Relaxed structures from a DFT study of interstitial Ag in MgZn7Se8 (F-43m)

They can include metastable forms and reference structures, such as a clean host or a free molecule. Learned potentials proposed many of the starting structures, and made any amorphous part.

A periodic cell (AgMg4Se32Zn28, charge +1), relaxed in HSE06:
65
Lattice="0 11.4043 0 -11.4043 0 0 0 0 11.4043" pbc="T T T"
Se -4.212 1.364 1.359
Se -9.951 1.456 1.449
Se -7.152 4.249 1.429
Se -1.425 4.278 1.422
Se -10.033 7.184 1.366
Se -4.241 7.165 1.448
Se -7.127 9.979 1.422
Se -1.45 9.95 1.443
Zn -5.591 2.736 2.729
Zn -8.662 5.802 2.743
Zn -0.021 2.828 2.829
Zn -2.839 5.723 2.827
Zn -5.685 8.565 2.83
Zn -8.579 11.383 2.826
Zn -0.022 8.574 2.86
Zn -2.826 11.378 2.861
Se -7.163 1.431 4.241
Se -9.968 4.239 4.244
Se -1.454 7.157 4.24
Se -4.246 9.95 4.24
Se -1.427 1.426 4.274
Ag -7.105 4.266 4.302
Se -4.253 4.28 4.269
Se -7.125 7.149 4.27
Se -9.978 9.977 4.273
Zn -2.841 2.835 5.717
Mg -0.006 5.719 5.709
Zn -8.569 8.565 5.717
Zn -2.829 8.574 5.683
Mg -5.684 11.397 5.71
Zn -0.028 11.376 5.686
Zn -8.677 2.727 5.815
Zn -5.591 5.823 5.822
Se -1.452 4.249 7.149
Se -7.133 4.272 7.148
Se -7.155 9.951 7.149
Se -1.428 9.977 7.13
Se -10.046 1.357 7.192
Se -4.244 1.457 7.155
Se -9.949 7.162 7.155
Se -4.21 7.193 7.189
Zn -5.686 2.83 8.566
Zn -0.027 2.867 8.574
Zn -8.577 5.721 8.565
Zn -2.825 5.686 8.574
Zn -5.719 8.579 8.573
Zn -0.005 8.552 8.552
Zn -8.538 11.375 8.575
Zn -2.853 11.401 8.551
Se -1.459 1.451 9.943
Se -4.247 4.247 9.943
Se -7.157 7.157 9.942
Se -9.953 9.943 9.946
Se -7.129 1.427 9.975
Se -9.978 4.276 9.975
Se -1.423 7.133 9.976
Se -4.27 9.98 9.974
Mg 0.001 0.001 11.393
Zn -8.571 2.834 11.389
Zn -2.831 2.866 11.379
Mg -5.683 5.722 11.388
Zn -0.021 5.688 11.381
Zn -8.539 8.569 11.382
Zn -2.847 8.557 11.398
Zn -5.718 11.38 11.378

A periodic cell (AgMg4Se32Zn28, net moment 1 μB), relaxed in HSE06:
65
Lattice="0 11.4043 0 -11.4043 0 0 0 0 11.4043" pbc="T T T"
Se -4.222 1.371 1.366
Se -9.95 1.455 1.444
Se -7.167 4.234 1.399
Se -1.426 4.275 1.409
Se -10.026 7.175 1.372
Se -1.454 9.947 1.44
Se -7.13 9.978 1.409
Se -4.245 7.161 1.452
Zn -5.601 2.755 2.745
Zn -0.035 2.825 2.829
Zn -2.828 5.714 2.833
Zn -8.642 5.794 2.756
Zn -5.693 8.576 2.835
Zn -8.582 11.37 2.826
Zn -0.021 8.572 2.855
Zn -2.828 11.379 2.856
Se -7.168 1.405 4.232
Se -9.997 4.235 4.235
Se -1.452 7.166 4.242
Se -4.237 9.951 4.243
Se -1.425 1.407 4.271
Ag -7.094 4.287 4.301
Se -4.207 4.269 4.276
Se -7.135 7.195 4.278
Se -9.997 9.979 4.27
Zn -2.812 2.838 5.713
Mg -0.012 5.715 5.708
Zn -8.566 8.593 5.713
Zn -2.828 8.576 5.688
Mg -5.689 11.392 5.709
Zn -0.027 11.377 5.688
Zn -8.655 2.751 5.8
Zn -5.599 5.81 5.805
Se -1.427 9.977 7.136
Se -10.034 1.368 7.178
Se -4.24 1.461 7.153
Se -7.131 4.274 7.187
Se -1.448 4.253 7.164
Se -9.945 7.165 7.153
Se -4.217 7.186 7.181
Se -7.151 9.956 7.165
Zn -5.69 2.829 8.579
Zn -0.023 2.863 8.571
Zn -8.577 5.716 8.579
Zn -2.826 5.69 8.575
Zn -0.006 8.546 8.551
Zn -5.714 8.577 8.574
Zn -8.542 11.379 8.572
Zn -2.858 11.399 8.55
Se -1.459 1.444 9.941
Se -4.238 4.247 9.945
Se -7.157 7.166 9.945
Se -9.959 9.943 9.943
Se -7.127 1.408 9.975
Se -9.996 4.277 9.975
Se -1.425 7.136 9.979
Se -4.268 9.977 9.977
Zn -8.57 2.835 11.364
Zn -2.831 2.862 11.379
Mg -5.692 5.713 11.385
Zn -0.023 5.69 11.383
Zn -8.543 8.57 11.382
Zn -2.85 8.553 11.399
Zn -5.715 11.378 11.38
Mg -0.001 11.403 11.395

A periodic cell (AgMg4Se32Zn28, charge -1), relaxed in HSE06:
65
Lattice="0 11.4043 0 -11.4043 0 0 0 0 11.4043" pbc="T T T"
Zn -5.726 0.021 0.032
Mg -0.012 0.006 0.009
Zn -8.557 2.844 0.022
Zn -2.879 2.861 0.016
Mg -5.706 5.704 0.015
Zn -0.029 5.712 0.026
Zn -8.588 8.572 0.049
Zn -2.842 8.553 0.032
Se -4.277 1.426 1.44
Se -7.157 4.235 1.444
Se -1.437 4.267 1.434
Se -10.023 7.138 1.428
Se -7.143 10.004 1.435
Se -9.98 1.472 1.462
Se -4.246 7.161 1.453
Se -1.469 9.973 1.467
Zn -8.555 0.032 2.833
Zn -5.728 2.835 2.836
Zn -8.577 5.696 2.79
Zn -2.835 5.725 2.833
Zn -5.717 8.56 2.829
Zn -0.032 8.554 2.839
Zn -0.019 2.861 2.878
Zn -2.875 11.402 2.872
Se -7.166 1.454 4.243
Se -4.225 4.228 4.223
Se -7.162 7.119 4.167
Se -1.454 7.161 4.242
Se -10.034 10.038 4.234
Se -1.443 1.426 4.276
Se -9.95 4.259 4.251
Se -4.268 9.943 4.267
Zn -5.613 5.61 5.61
Zn -8.642 8.642 5.619
Mg -5.717 0.019 5.714
Zn -0.034 0.022 5.724
Zn -8.58 2.815 5.707
Zn -2.839 2.834 5.726
Mg -0.019 5.705 5.704
Zn -2.828 8.559 5.714
Se -10.018 1.433 7.135
Se -7.132 4.186 7.129
Ag -7.068 7.134 7.07
Se -1.436 10.004 7.141
Se -4.246 1.454 7.165
Se -1.446 4.234 7.154
Se -4.169 7.12 7.159
Se -10.029 7.185 7.175
Se -7.192 10.035 7.19
Zn -2.834 0.033 8.553
Zn -8.578 0.062 8.576
Zn -5.708 2.815 8.579
Zn -0.023 2.845 8.553
Zn -8.619 5.642 8.618
Zn -2.792 5.697 8.573
Zn -5.618 8.644 8.64
Zn -0.051 8.571 8.586
Se -4.251 4.259 9.947
Se -7.137 1.433 10.017
Se -1.463 1.472 9.978
Se -10.02 4.255 10.019
Se -1.432 7.139 10.022
Se -7.177 7.186 10.027
Se -9.962 9.964 9.96
Se -4.233 10.039 10.033

A periodic cell (AgMg4Se32Zn28, net moment 1 μB), relaxed in HSE06:
65
Lattice="0 11.4043 0 -11.4043 0 0 0 0 11.4043" pbc="T T T"
Mg -5.707 5.71 0.013
Zn -8.519 8.508 0.004
Se -9.94 1.439 1.44
Se -4.35 1.435 1.422
Ag -1.423 1.431 1.424
Se -7.164 4.254 1.446
Se -1.432 4.344 1.432
Se -9.971 7.136 1.427
Se -1.428 9.936 1.424
Se -7.143 9.964 1.426
Se -4.254 7.165 1.451
Zn -8.527 5.731 2.824
Zn -5.731 8.53 2.835
Zn -5.74 2.869 2.865
Zn -2.871 5.734 2.869
Zn -11.397 8.549 2.853
Zn -2.937 11.331 2.933
Zn -8.555 11.391 2.857
Zn -11.331 2.945 2.959
Se -1.425 1.435 4.349
Se -7.169 1.452 4.252
Se -9.885 4.298 4.29
Se -4.275 4.272 4.272
Se -7.125 7.126 4.284
Se -1.452 7.165 4.252
Se -4.288 9.897 4.286
Se -9.986 9.983 4.278
Mg -5.705 0.019 5.703
Zn -8.54 2.827 5.731
Zn -2.868 2.869 5.738
Zn -5.702 5.692 5.7
Mg -0.014 5.71 5.704
Zn -2.835 8.531 5.728
Zn -8.553 8.554 5.694
Zn -11.4 11.392 5.739
Se -9.971 1.424 7.14
Se -7.129 4.278 7.127
Se -9.934 7.138 7.136
Se -4.285 7.127 7.123
Se -7.132 9.935 7.13
Se -1.427 9.964 7.141
Se -4.253 1.451 7.168
Se -1.447 4.254 7.162
Zn -8.508 0.005 8.506
Zn -5.732 2.828 8.538
Zn -2.827 5.731 8.525
Zn -0.005 8.509 8.519
Zn -11.396 2.857 8.55
Zn -8.554 5.693 8.553
Zn -5.696 8.553 8.551
Zn -2.858 11.39 8.554
Se -1.441 1.439 9.937
Se -4.29 4.297 9.885
Se -7.137 7.138 9.932
Se -9.854 9.861 9.853
Se -7.142 1.424 9.968
Se -9.983 4.279 9.982
Se -1.428 7.135 9.969
Se -4.281 9.984 9.986
Zn -2.956 2.944 11.329
Mg -11.272 11.278 11.27
Zn -8.552 2.856 11.395
Zn -11.398 5.731 11.397
Zn -2.855 8.548 11.394
Zn -5.742 11.393 11.398

A periodic cell (AgMg4Se32Zn28, charge +1), relaxed in DD-RSH-CAM:
65
Lattice="0 11.4043 0 -11.4043 0 0 0 0 11.4043" pbc="T T T"
Se -9.956 1.45 1.444
Se -4.211 1.363 1.358
Se -7.146 4.255 1.426
Se -1.426 4.277 1.423
Se -10.035 7.186 1.363
Se -4.247 7.159 1.441
Se -7.128 9.978 1.422
Se -1.444 9.957 1.437
Zn -5.587 2.733 2.727
Zn -8.666 5.808 2.737
Zn -0.018 2.829 2.83
Zn -2.84 5.722 2.828
Zn -5.685 8.564 2.83
Zn -8.578 11.386 2.827
Zn -0.023 8.575 2.86
Zn -2.825 11.377 2.86
Se -7.158 1.429 4.246
Se -9.971 4.244 4.249
Se -1.449 7.152 4.246
Se -4.252 9.954 4.247
Se -1.428 1.426 4.274
Ag -7.11 4.268 4.298
Se -4.255 4.28 4.269
Se -7.125 7.147 4.271
Se -9.978 9.977 4.273
Zn -2.841 2.836 5.718
Mg -0.004 5.719 5.707
Zn -8.569 8.564 5.717
Zn -2.828 8.575 5.683
Mg -5.685 11.399 5.708
Zn -0.028 11.376 5.686
Zn -8.679 2.724 5.82
Zn -5.587 5.824 5.825
Se -7.133 4.272 7.147
Se -1.446 4.256 7.143
Se -7.148 9.957 7.143
Se -1.428 9.977 7.131
Se -10.048 1.354 7.195
Se -4.249 1.449 7.151
Se -9.957 7.157 7.15
Se -4.209 7.194 7.19
Zn -5.686 2.83 8.564
Zn -0.029 2.867 8.574
Zn -8.576 5.72 8.563
Zn -2.824 5.685 8.574
Zn -5.718 8.579 8.574
Zn -0.005 8.552 8.553
Zn -8.538 11.373 8.576
Zn -2.853 11.401 8.552
Se -1.453 1.445 9.949
Se -4.253 4.252 9.949
Se -7.152 7.151 9.948
Se -7.129 1.426 9.975
Se -9.978 4.276 9.975
Se -1.424 7.132 9.976
Se -9.959 9.949 9.952
Se -4.271 9.979 9.974
Mg -11.402 0.002 11.393
Zn -8.569 2.835 11.39
Zn -2.829 2.866 11.377
Mg -5.683 5.721 11.388
Zn -0.023 5.688 11.38
Zn -8.539 8.571 11.38
Zn -2.847 8.558 11.398
Zn -5.717 11.379 11.378

A periodic cell (AgMg4Se32Zn28, net moment 1 μB), relaxed in DD-RSH-CAM with forces of up to 0.10 eV/Å left:
65
Lattice="0 11.4043 0 -11.4043 0 0 0 0 11.4043" pbc="T T T"
Mg -5.707 5.713 0.011
Zn -8.517 8.507 0.003
Se -9.942 1.434 1.438
Se -4.345 1.436 1.422
Ag -1.42 1.428 1.421
Se -7.156 4.263 1.439
Se -1.435 4.337 1.434
Se -9.97 7.136 1.427
Se -4.263 7.158 1.445
Se -1.422 9.938 1.418
Se -7.144 9.962 1.428
Zn -8.525 5.732 2.824
Zn -5.73 8.529 2.834
Zn -5.741 2.865 2.863
Zn -2.868 5.736 2.867
Zn -11.401 8.546 2.852
Zn -2.938 11.328 2.934
Zn -8.551 11.395 2.856
Zn -11.327 2.947 2.959
Se -7.161 1.445 4.26
Se -1.425 1.436 4.344
Se -9.887 4.308 4.3
Se -4.272 4.269 4.269
Se -7.125 7.126 4.286
Se -1.447 7.158 4.26
Se -4.298 9.898 4.295
Se -9.989 9.986 4.276
Mg -5.705 0.019 5.704
Zn -8.538 2.827 5.731
Zn -2.865 2.866 5.739
Zn -5.701 5.69 5.699
Mg -0.012 5.713 5.705
Zn -2.835 8.53 5.728
Zn -8.555 8.555 5.694
Zn 0 11.395 5.741
Se -9.971 1.424 7.14
Se -7.13 4.279 7.128
Se -9.938 7.132 7.131
Se -4.287 7.126 7.123
Se -7.125 9.939 7.123
Se -1.428 9.963 7.143
Se -4.261 1.445 7.161
Se -1.44 4.262 7.153
Zn -8.506 0.004 8.504
Zn -5.732 2.828 8.537
Zn -11.4 2.856 8.549
Zn -2.827 5.731 8.523
Zn -0.003 8.508 8.517
Zn -8.555 5.693 8.554
Zn -5.696 8.555 8.553
Zn -2.858 11.394 8.551
Se -1.439 1.433 9.94
Se -4.301 4.308 9.886
Se -7.132 7.132 9.936
Se -9.859 9.866 9.859
Se -7.143 1.425 9.968
Se -9.985 4.278 9.985
Se -1.428 7.135 9.967
Se -4.28 9.986 9.988
Zn -2.957 2.947 11.324
Mg -11.274 11.283 11.272
Zn -8.55 2.855 11.399
Zn 0.001 5.731 11.402
Zn -2.854 8.544 11.398
Zn -5.744 11.396 11.402

A periodic cell (AgMg4Se32Zn28, net moment 1 μB), relaxed in DD-RSH-CAM:
65
Lattice="0 11.4043 0 -11.4043 0 0 0 0 11.4043" pbc="T T T"
Se -4.215 1.365 1.36
Se -9.954 1.452 1.441
Se -7.159 4.241 1.398
Se -1.427 4.274 1.41
Se -10.032 7.182 1.366
Se -4.254 7.152 1.45
Se -7.131 9.977 1.411
Se -1.447 9.954 1.43
Zn -5.598 2.751 2.742
Zn -0.033 2.829 2.832
Zn -2.828 5.711 2.837
Zn -8.646 5.797 2.753
Zn -5.695 8.576 2.839
Zn -8.577 11.372 2.83
Zn -0.025 8.573 2.856
Zn -2.826 11.375 2.857
Se -7.161 1.404 4.238
Se -9.998 4.242 4.241
Se -1.448 7.16 4.249
Se -4.244 9.956 4.249
Se -1.425 1.407 4.27
Ag -7.097 4.284 4.298
Se -4.214 4.269 4.277
Se -7.136 7.188 4.279
Se -9.997 9.979 4.27
Zn -2.811 2.842 5.711
Mg -0.011 5.713 5.703
Zn -8.563 8.594 5.711
Zn -2.825 8.579 5.686
Mg -5.691 11.393 5.704
Zn -0.03 11.374 5.688
Zn -8.658 2.748 5.803
Zn -5.598 5.811 5.807
Se -4.25 1.458 7.144
Se -9.948 7.156 7.144
Se -1.428 9.976 7.141
Se -10.041 1.362 7.185
Se -7.131 4.275 7.182
Se -1.44 4.261 7.158
Se -4.211 7.192 7.187
Se -7.143 9.963 7.158
Zn -0.003 8.545 8.549
Zn -2.86 11.402 8.548
Zn -5.692 2.833 8.579
Zn -0.027 2.863 8.573
Zn -8.573 5.714 8.579
Zn -2.824 5.688 8.577
Zn -5.716 8.579 8.576
Zn -8.541 11.375 8.575
Se -1.454 1.435 9.947
Se -9.969 9.948 9.949
Se -7.127 1.409 9.974
Se -9.996 4.277 9.974
Se -4.245 4.253 9.952
Se -1.425 7.138 9.979
Se -7.152 7.159 9.952
Se -4.265 9.977 9.977
Mg -11.403 0.001 11.395
Zn -8.566 2.839 11.365
Zn -2.828 2.863 11.375
Mg -5.695 5.71 11.384
Zn -0.026 5.688 11.382
Zn -8.541 8.573 11.378
Zn -2.852 8.552 11.402
Zn -5.717 11.375 11.379

A periodic cell (AgMg4Se32Zn28, charge -1, net moment 2 μB), relaxed in DD-RSH-CAM:
65
Lattice="0 11.4043 0 -11.4043 0 0 0 0 11.4043" pbc="T T T"
Zn -5.721 0.028 0.025
Mg -0.011 0.011 0.009
Zn -8.554 2.866 0.001
Zn -2.875 2.864 0.009
Mg -5.708 5.706 0.033
Zn -0.006 5.718 0.005
Zn -2.838 8.562 0.027
Zn -8.578 8.57 0.065
Se -4.273 1.429 1.436
Se -9.983 1.481 1.44
Se -1.424 4.272 1.422
Se -10.006 7.126 1.445
Se -7.139 10.005 1.447
Se -7.166 4.254 1.454
Se -4.251 7.16 1.457
Se -1.461 9.981 1.458
Zn -8.562 0.045 2.82
Zn -5.723 2.839 2.829
Zn -8.585 5.683 2.846
Zn -2.829 5.722 2.826
Zn -5.715 8.558 2.84
Zn -0.027 8.562 2.835
Zn -0.012 2.864 2.873
Zn -2.876 11.399 2.875
Se -7.155 1.435 4.239
Se -4.207 4.214 4.205
Se -7.147 7.123 4.229
Se -1.458 7.16 4.246
Se -10.044 10.059 4.214
Se -1.438 1.429 4.272
Se -9.963 4.247 4.292
Se -4.277 9.946 4.277
Zn -5.604 5.582 5.603
Zn -8.664 8.663 5.611
Mg -5.716 0.014 5.714
Zn -0.026 0.028 5.719
Zn -8.565 2.789 5.707
Zn -2.831 2.839 5.721
Mg -0.037 5.707 5.705
Zn -2.839 8.557 5.713
Se -7.11 4.161 7.108
Ag -7.081 7.133 7.081
Se -4.229 7.124 7.145
Se -10.062 7.201 7.139
Se -1.448 10.006 7.137
Se -10.002 1.419 7.15
Se -4.242 1.435 7.153
Se -1.456 4.252 7.163
Se -7.173 10.003 7.172
Zn -8.59 0.008 8.589
Zn -2.822 0.045 8.559
Zn -5.71 2.789 8.563
Zn -0.003 2.866 8.551
Zn -8.591 5.682 8.589
Zn -2.847 5.684 8.583
Zn -0.069 8.569 8.576
Zn -5.61 8.663 8.663
Se -7.152 1.42 10.001
Se -1.442 1.48 9.98
Se -4.293 4.247 9.96
Se -9.993 4.278 9.99
Se -1.448 7.126 10.007
Se -9.986 9.942 9.982
Se -4.215 10.059 10.043
Se -7.141 7.202 10.059

A periodic cell (AgMg4Se32Zn28, charge -1), relaxed in DD-RSH-CAM:
65
Lattice="0 11.4043 0 -11.4043 0 0 0 0 11.4043" pbc="T T T"
Zn -5.723 0.025 0.037
Mg -0.01 0.008 0.008
Zn -8.554 2.849 0.017
Zn -2.874 2.863 0.01
Mg -5.708 5.704 0.029
Zn -0.025 5.715 0.023
Zn -2.842 8.557 0.034
Zn -8.585 8.569 0.066
Se -4.269 1.425 1.438
Se -7.155 4.236 1.446
Se -1.43 4.266 1.427
Se -10.026 7.133 1.437
Se -7.14 10.01 1.435
Se -9.984 1.472 1.451
Se -4.247 7.159 1.45
Se -1.464 9.981 1.463
Zn -8.552 0.041 2.822
Zn -5.72 2.831 2.832
Zn -8.582 5.688 2.801
Zn -2.825 5.724 2.822
Zn -5.717 8.56 2.825
Zn -0.034 8.557 2.84
Zn -0.013 2.863 2.872
Zn -2.876 11.399 2.874
Se -7.156 1.449 4.238
Se -4.223 4.234 4.221
Se -7.159 7.117 4.167
Se -1.452 7.159 4.242
Se -10.031 10.044 4.23
Se -1.44 1.425 4.266
Se -9.957 4.256 4.267
Se -4.274 9.945 4.273
Zn -5.622 5.604 5.62
Zn -8.649 8.641 5.623
Mg -5.716 0.026 5.714
Zn -0.039 0.025 5.721
Zn -8.573 2.796 5.71
Zn -2.834 2.83 5.718
Mg -0.034 5.705 5.707
Zn -2.824 8.559 5.715
Se -10.022 1.427 7.14
Se -7.127 4.175 7.125
Ag -7.074 7.145 7.074
Se -1.437 10.01 7.138
Se -4.241 1.448 7.154
Se -1.448 4.235 7.153
Se -4.169 7.118 7.157
Se -10.049 7.188 7.163
Se -7.187 10.05 7.185
Zn -2.824 0.042 8.55
Zn -8.587 0.053 8.585
Zn -5.713 2.797 8.571
Zn -0.018 2.848 8.552
Zn -8.606 5.66 8.605
Zn -2.801 5.689 8.579
Zn -5.623 8.642 8.648
Zn -0.069 8.568 8.582
Se -7.142 1.427 10.021
Se -1.453 1.472 9.982
Se -10.007 4.267 10.005
Se -4.268 4.256 9.954
Se -1.439 7.133 10.025
Se -7.165 7.189 10.049
Se -9.973 9.958 9.97
Se -4.231 10.044 10.03
